{"compound": "AlN(0001) slab with three F adatoms per four first-layer Al atoms", "system": "C atom (bonded to 3 H and N; C-N 1.49 Å; one of 2 alike) of intact adsorbed Hf(NMe2)4, coverage 1.00 per nm²", "method": "HSE06 ΔSCF on r²SCAN+rVV10 geometries", "remark": "its lab check passed, but had no case like this; the slab has an unscreened polarization field; partly dissociated, with a bond stretched by over 18%; the slab's own field lowers the top's lines by roughly 0.55 eV against the substrate's; a bond of the surface opens", "C 1s binding energy (referenced to the vacuum level of the adsorbate-free surface, calibrated to one measured line) [eV]": 291.48}
{"compound": "bare (-111) surface of monoclinic ZrO2", "system": "C atom (bonded to H, 2 C and Zr; one of 5 alike) of intact adsorbed ZrCp(NMe2)3, coverage 0.75 per nm²", "method": "PBEsol ΔSCF on r²SCAN+rVV10 geometries", "remark": "its lab check passed, but had no case like this", "C 1s binding energy (referenced to the vacuum level of the adsorbate-free surface, calibrated to one measured line) [eV]": 290.16}
{"compound": "bare (110)-oriented tungsten surface", "system": "C atom (in C12H30MoN4; bonded to 3 H and N; one of 4 alike) of reacted Mo(NtBu)2(NMe2)2 (split into C10H24MoN3 (on W) and C2H6N (on W)), coverage 0.67 per nm²", "method": "r²SCAN ΔSCF on r²SCAN+rVV10 geometries", "remark": "its lab check passed, but had no case like this; other products may be lower", "C 1s BE (vs. EF, one-point calibration to experiment) [eV]": 285.16}
{"compound": "bare bixbyite Y2O3(111)", "system": "C atom (in C3H9Si; bonded to 3 H and Si; one of 2 alike) of reacted SiMe3Cl (split into C3H9Si (on O and Y) and Cl (on Y)), coverage 0.52 per nm²", "method": "PBEsol ΔSCF on r²SCAN+rVV10 geometries", "remark": "its lab check passed, but had no case like this; other products may be lower", "C 1s binding energy (referenced to the vacuum level of the adsorbate-free surface, calibrated to one measured line) [eV]": 288.94}
{"compound": "clean β-Si3N4(0001) slab", "system": "C atom (bonded to 2 H, C and Al; one of 2 alike) of intact adsorbed AlEt3, coverage 0.67 per nm²", "method": "PBEsol ΔSCF on r²SCAN+rVV10 geometries", "remark": "its lab check passed, but had no case like this; the surface is metastable, as it has a lower form; at best metastable, as a reacted form is lower", "C 1s binding energy (referenced to the vacuum level of the adsorbate-free surface, calibrated to one measured line) [eV]": 289.60}
{"compound": "clean TiN(100) surface", "system": "C atom (in CH3Al; bonded to 3 H and Al, and to Ti of the surface) of the adsorbed product of the step AlMe2* → AlMe* + Me* (earlier: AlMe3 monomer dissociates at its bond to Me), coverage 0.86 per nm²", "method": "RPBE ΔSCF on r²SCAN+rVV10 geometries", "remark": "its lab check passed, but had no case like this; the program warned about the relaxation's electronic state; the product may have lower forms", "C 1s BE (vs. EF, one-point calibration to experiment) [eV]": 283.93}
{"compound": "bare (111)-oriented palladium surface", "system": "C atom (bonded to 3 H and C) of intact adsorbed EtSH, coverage 0.95 per nm²", "method": "RPBE ΔSCF on r²SCAN+rVV10 geometries", "remark": "its lab check passed, but had no case like this", "C 1s BE (vs. EF, one-point calibration to experiment) [eV]": 284.72}
{"compound": "bare (111)-oriented aluminum surface", "system": "C atom (in C12H10Co2O6; bonded to O and Co; one of 4 alike) of reacted dicobalt hexacarbonyl tert-butylacetylene (rearranged), coverage 0.91 per nm²", "method": "r²SCAN ΔSCF on r²SCAN+rVV10 geometries", "remark": "its lab check passed, but had no case like this; other products may be lower", "C 1s BE (vs. EF, one-point calibration to experiment) [eV]": 286.53}
{"compound": "clean InP(110) surface", "system": "C atom (bonded to 3 F and C; one of 2 alike) of intact adsorbed hexafluoroacetylacetone (enol), coverage 0.68 per nm²", "method": "HSE06 ΔSCF on r²SCAN+rVV10 geometries", "remark": "its lab check passed, but had no case like this; less sure, as electrons probably drifted into a level that the hole pulls down", "C 1s binding energy (referenced to the vacuum level of the adsorbate-free surface, calibrated to one measured line) [eV]": 296.89}
{"compound": "(101) face of alpha-cristobalite SiO2 carrying 4.9 hydroxyls per square nanometre as single silanols", "system": "C atom (in a molecule with no bond to the surface; bonded to 3 H and Si; one of 2 alike) of intact adsorbed SiMe2(OMe)2, coverage 0.61 per nm²", "method": "HSE06 ΔSCF on r²SCAN+rVV10 geometries", "remark": "its lab check passed, but had no case like this", "C 1s binding energy (referenced to the vacuum level of the adsorbate-free surface, calibrated to one measured line) [eV]": 290.10}
{"compound": "bare (111)-oriented silver surface", "system": "C atom (in C2H6Al; bonded to 3 H and Al; one of 2 alike) of the adsorbed product of the step AlMe3 → AlMe2* + Me*, coverage 0.87 per nm²", "method": "r²SCAN ΔSCF on r²SCAN+rVV10 geometries", "remark": "its lab check passed, but had no case like this; the product may have lower forms", "C 1s BE (vs. EF, one-point calibration to experiment) [eV]": 283.23}
{"compound": "clean (101)-oriented anatase-type TiO2 surface", "system": "C atom (bonded to H and 2 C, and to Ti of the surface; one of 2 alike) of intact adsorbed MgCp2, coverage 0.86 per nm²", "method": "PBEsol ΔSCF on r²SCAN+rVV10 geometries", "remark": "its lab check passed, but had no case like this; partly dissociated, with a bond stretched by over 18%", "C 1s binding energy (referenced to the vacuum level of the adsorbate-free surface, calibrated to one measured line) [eV]": 288.74}
{"compound": "a-Al2O3 with OH coverage of 7.2 nm⁻²", "system": "C atom (in C2H6In; bonded to 3 H and In; C-In 2.15 Å) of the adsorbed product of the step O-H* + InMe3 → O-InMe2* + CH4, coverage 0.90 per nm²", "method": "PBEsol ΔSCF on r²SCAN+rVV10 geometries", "remark": "its lab check passed, but had no case like this; one small patch, and a learned potential made the glass; the surface is metastable, as it has a lower form; the product may have lower forms", "C 1s binding energy (referenced to the vacuum level of the adsorbate-free surface, calibrated to one measured line) [eV]": 289.53}
{"compound": "a-HfO2 with OH coverage of 6.7 nm⁻²", "system": "C atom (in a molecule with no bond to the surface; bonded to 3 C and Ru; one of 2 alike) of intact adsorbed Ru(EtCp)2, coverage 0.84 per nm²", "method": "PBEsol ΔSCF on r²SCAN+rVV10 geometries", "remark": "its lab check passed, but had no case like this; one small patch, and a learned potential made the glass", "C 1s binding energy (referenced to the vacuum level of the adsorbate-free surface, calibrated to one measured line) [eV]": 289.39}
{"compound": "F/Si(100)-(2×1) (1 ML, one F per dimer atom)", "system": "C atom (in C9H17HfN2; bonded to H, 2 C and Hf; one of 5 alike) of reacted HfCp(NMe2)3 (split into C9H17FHfN2 (with F from the slab, with no bond to the surface) and C2H6N (on Si)), coverage 0.85 per nm²", "method": "HSE06 ΔSCF on r²SCAN+rVV10 geometries", "remark": "its lab check passed, but had no case like this; other products may be lower", "C 1s binding energy (referenced to the vacuum level of the adsorbate-free surface, calibrated to one measured line) [eV]": 290.52}
{"compound": "buckled-dimer Si0.5Ge0.5(100)p(2×2) surface without adsorbates", "system": "C atom (bonded to 3 H and C) of intact adsorbed EtSH, coverage 0.82 per nm²", "method": "r²SCAN ΔSCF on r²SCAN+rVV10 geometries", "remark": "its lab check passed, but had no case like this; one random arrangement of the alloy", "C 1s binding energy (referenced to the vacuum level of the adsorbate-free surface, calibrated to one measured line) [eV]": 290.42}
{"compound": "hydroxylated (010) face of beta-Ga2O3 bearing 5.8 terminal and 5.8 bridging OH groups per square nanometer", "system": "C atom (in C4H10Ga; bonded to 3 H and C; C-C 1.53 Å) of the adsorbed product of the step O-H* + GaEt3 → O-GaEt2* + C2H6, coverage 0.73 per nm²", "method": "HSE06 ΔSCF on r²SCAN+rVV10 geometries", "remark": "its lab check passed, but had no case like this; the product may have lower forms", "C 1s binding energy (referenced to the vacuum level of the adsorbate-free surface, calibrated to one measured line) [eV]": 289.93}
{"compound": "bare (111)-oriented copper surface", "system": "C atom (bonded to 3 H and N; one of 4 alike) of intact adsorbed SiH2(NMe2)2, coverage 1.14 per nm²", "method": "PBEsol ΔSCF on r²SCAN+rVV10 geometries", "remark": "its lab check passed, but had no case like this; the hole is probably overscreened in this small cell", "C 1s BE (vs. EF, one-point calibration to experiment) [eV]": 285.86}
{"compound": "Si-terminated bare CoSi2(111) surface (outermost trilayer Si-Co-Si)", "system": "C atom (bonded to O and Co; one of 7 alike) of intact adsorbed Co2(CO)8, coverage 0.91 per nm²", "method": "PBEsol ΔSCF on r²SCAN+rVV10 geometries", "remark": "its lab check passed, but had no case like this; at best metastable, as a reacted form is lower", "C 1s BE (vs. EF, one-point calibration to experiment) [eV]": 286.70}
{"compound": "zinc-blende ZnS(110) with mixed molecular and dissociated H2S, one per top Zn, one third as SH and H", "system": "C atom (in C2H6S; bonded to 3 H and C) of reacted EtSH (bonded to the surface, from which H2S came loose), coverage 0.82 per nm²", "method": "HSE06 ΔSCF on r²SCAN+rVV10 geometries", "remark": "its lab check passed, but had no case like this; the surface is metastable, as it has a lower form; other products may be lower", "C 1s binding energy (referenced to the vacuum level of the adsorbate-free surface, calibrated to one measured line) [eV]": 290.10}
{"compound": "a-InGaZnO4 with OH coverage of 6.9 nm⁻²", "system": "C atom (bonded to 2 H, N and C; C-N 1.50 Å, C-C 1.52 Å; one of 2 alike) of intact adsorbed SiH2(NEt2)2, coverage 0.43 per nm²", "method": "r²SCAN ΔSCF on r²SCAN+rVV10 geometries", "remark": "its lab check passed, but had no case like this; one small patch, and a learned potential made the glass; the surface is metastable, as it has a lower form; at best metastable, as a reacted form is lower; a bond of the surface opens", "C 1s binding energy (referenced to the vacuum level of the adsorbate-free surface, calibrated to one measured line) [eV]": 290.32}
{"compound": "wurtzite ZnO(10-10) hydroxylated to 3.0 terminal and 3.0 bridging OH plus 3.0 adsorbed H2O per nm²", "system": "C atom (in C2H6Ga; bonded to 3 H and Ga; one of 2 alike) of the adsorbed product of the step O-H* + GaMe3 → O-GaMe2* + CH4, coverage 0.75 per nm²", "method": "r²SCAN ΔSCF on r²SCAN+rVV10 geometries", "remark": "its lab check passed, but had no case like this; the product may have lower forms", "C 1s binding energy (referenced to the vacuum level of the adsorbate-free surface, calibrated to one measured line) [eV]": 288.49}
{"compound": "Ge(100)-2×1 surface saturated with H–Ge–Ge–OH dimers, all oriented the same way within a row", "system": "C atom (in C2H5; bonded to 2 H and C, and to Ge of the surface) of reacted ZnEt2 (split into C2H6OZn (with OH from the slab, on O) and C2H5 (on Ge)), coverage 0.78 per nm²", "method": "HSE06 ΔSCF on r²SCAN+rVV10 geometries", "remark": "its lab check passed, but had no case like this; other products may be lower", "C 1s binding energy (referenced to the vacuum level of the adsorbate-free surface, calibrated to one measured line) [eV]": 288.75}
{"compound": "bare Cu2O(111)", "system": "C atom (in C11H19O2; bonded to O and 2 C; one of 2 alike) of reacted 2,2,6,6-tetramethyl-3,5-heptanedione (enol) (split into C11H19O2 (on Cu) and H (on O)), coverage 0.81 per nm²", "method": "PBEsol ΔSCF on r²SCAN+rVV10 geometries", "remark": "its lab check passed, but had no case like this; another termination may be more stable; the surface is metastable, as it has a lower form; includes a rearrangement of the slab; other products may be lower; less sure, as electrons probably drifted into a level that the hole pulls down", "C 1s binding energy (referenced to the vacuum level of the adsorbate-free surface, calibrated to one measured line) [eV]": 291.57}